Simulation summary

Calculations on BiNbO4 [C2/c] with r2SCAN+D3(BJ)-ATM yield a hole effective mass mh* harmonically averaged over directions of 0.735 m0.

With r²SCAN, we obtain for V2WSi2 [P4/mbm] a calculated band-gap energy of 0.0 eV.

With PET-MAD-S 1.6 (machine-learned potential), we obtain for CaCs2I4 [I4/mmm] a formation energy from the elements of -2.0 eV per atom.

With r2SCAN+SOC, we obtain for a substitutional iridium impurity at the aluminum site (Ir_Al) in AlCo2Si2 [P-3m1] (substituted fraction x = 1/6) an electronic DOS in a window of about ±0.4 eV centered on the Fermi energy of 0.439 states/eV per atom.

Calculations on a Sn2In2Ag(100) slab [I4mm] (13.0 Å slab) with HISS yield an electronic DOS in a window of about ±0.2 eV centered on the Fermi energy of 0.383 states/eV per atom.

With rVV10, we obtain for a sheet of SnGeSe2 a calculated widest gap in the density of states around EF of 0.834 eV and a calculated energy of the lowest unoccupied state relative to the highest occupied state of 0.834 eV.

Calculations on the (101) surface of BaSc4Al5 [P4/mmm] (13.6 Å film) with GGA-PBEsol yield an electron work function of 3.3 eV.

With mBEEF, we obtain for ordered Mg0.4Cd0.6S0.8Te0.2 [R3m] a hole effective mass mh* harmonically averaged over directions of 0.525 m0.

Calculations on the (001) surface of PtN2 [Pa-3] (12.0 Å film) with GGA-PBEsol yield an electron work function of 5.0 eV.

With SCAN+rVV10, we obtain for a neutral Al interstitial in Ga3Al4P7 [R3] (28-atom cell) a calculated widest gap in the density of states around EF of 1.084 eV and a calculated energy of the lowest unoccupied state relative to the highest occupied state of 0.000 eV.

With PBEsol+D3(BJ), we obtain for a TlNa2PO4(100) slab [I-42m] (8.4 Å slab) a calculated band-gap energy of 2.0 eV.

With r²SCAN, we obtain for the neutral calcium vacancy (V_Ca) in Au3Mg2Ca3 [P-31m] (supercell of 48 atoms) an average nearest-neighbor outward relaxation at the defect site of 0.005 Å and a max. displacement of host atoms of 0.182 Å.

Calculations on a neutral gallium-on-indium antisite (Ga_In) (next to 2 P and 2 Sb) in ordered In0.4Ga0.6P0.4Sb0.6 [Cm] (30-atom supercell, referenced to the pure elements) with r2SCAN+D3(BJ)+SOC yield an E_f of 0.0 eV.

With r2SCAN+rVV10, we obtain for the neutral sulfur vacancy (V_S) (site 3 of 4) in Pt2SnNbS8 [C2/m] (24-atom supercell, referenced to the pure elements) an E_f of 2.4 eV.

Calculations on an Au3Zr(100) slab [Pmmn] (4.8 Å slab) with HSE06 yield a calculated band-gap energy of 0.0 eV.

Experimentally, NbLiO3 (R3c) has a band gap of 4.0 eV (approximate value). With BEEF-vdW, we obtain for ferroelectric NbLiO3 a calculated widest gap in the density of states around EF of 3.626 eV and a calculated energy of the lowest unoccupied state relative to the highest occupied state of 3.626 eV.

Calculations on an Al2Cu4Ti3(11-20) slab [P-3m1] (8.5 Å slab) with GGA-PBEsol yield an electron work function of 4.4 eV.

Calculations on a CuGeO3(010) slab [P21/c] (6.8 Å slab) with r2SCAN+D3(BJ) yield a total magnetic moment per atom of 0.2 μ_B/atom.

Calculations on the neutral nitrogen vacancy (V_N) (next to 1 Al and 5 Ta) in AlMoTa2N2 [P4/nmm] (48-atom supercell, referenced to the pure elements) with HSE06 (remark: doubtful: it includes the strain energy of another functional's geometry) yield an E_f of 1.8 eV.

With r²SCAN, we obtain for CoCrO4 [Cmcm] a calculated band-gap energy of 0.0 eV.

Calculations on NiRu2Ti [P4/mmm] with GGA-PBEsol yield a V/N of 13 Å^3/atom.

With HSE06, we obtain for the (010) surface of Au3Sn2Bi [P21/m] (8.4 Å film) (remark: doubtful: it includes the strain energy of another functional's geometry) a surface energy σ of 0.5 J/m^2.

Calculations on a substitutional cesium impurity at the barium site (Cs_Ba) in InWBa2O6 [Fm-3m] (substituted fraction x = 1/8) with r²SCAN yield a ΔE_sub of 1.6 eV.

Calculations on CrW4Nb2Ta [C2/m] with HISS+SOC yield a calculated band-gap energy of 0.0 eV.

With r²SCAN, we obtain for the neutral lithium vacancy (V_Li) in tavorite-type FeLiSO4F (supercell of 32 atoms) (remark: doubtful) a net magnetic moment of the simulation cell (spin only) of 0.067 μB and a highest spin moment of any atom of 3.709 μB.

Calculations on an AgLuTe2(10-10) slab [P-3m1] (11.1 Å slab) with HSE06 yield an average nearest-neighbor distance of 2.984 Å, a film thickness (nucleus to nucleus) of 9.966 Å and a shortest nearest-neighbor distance of 2.943 Å.

Calculations on a neutral calcium self-interstitial (Ca_i) in Ca4Sb2S [I-42d] (supercell of 28 atoms) with DD-RSH-CAM (remark: doubtful: the moment doesn't fit the electron count, so bands are partly filled on this k-mesh) yield a net magnetic moment of the simulation cell (spin only) of 1 μB and a highest spin moment of any atom of 0.107 μB.

With LDA, we obtain for a (001) surface slab of In2IrSr (thickness of about 8 Å, with substitution of the outermost In by Al) (remark: doubtful) an electron work function of 3.7 eV.

Calculations on an AlCu7(11-20) slab [R-3m] (5.2 Å slab) with LDA (remark: doubtful: the k-mesh, or the interpolation on it, may be too coarse) yield an electronic DOS in a window of about ±0.2 eV centered on the Fermi energy of 0.338 states/eV per atom.

Calculations on a BiRuPb2O6(001) slab [P21/c] (4.2 Å slab) with LDA (remark: not the ground state) yield a calculated band-gap energy of 0.0 eV.

Calculations on an AlZn4Pt2Si(11-20) slab [P-6m2] (4.2 Å slab) with EV93 yield an electronic DOS in a window of about ±0.2 eV centered on the Fermi energy of 0.445 states/eV per atom.

With r²SCAN, we obtain for a Fe3MnHf4(110) slab [P4/mmm] (8.8 Å slab) a total magnetic moment per atom of 0.6 μ_B/atom.